Simulation summary

formula & symmetry & functional & remark & ΔEf [eV atom⁻¹] \\
\hline
monoclinic MnV2S6 & C2/m, No. 12 & LDA & doubtful: it includes the strain energy of another functional's geometry & -0.99 \\
monoclinic NbPt2Ge3 & Pm, No. 6 & HSE & - & -0.46 \\
orthorhombic Nb3CN2 & Amm2, No. 38 & TM & doubtful: it includes the strain energy of another functional's geometry & -0.94 \\
tetragonal Ba3SrCl4Br4 & I4mm, No. 107 & GGA-PBEsol & - & -2.50 \\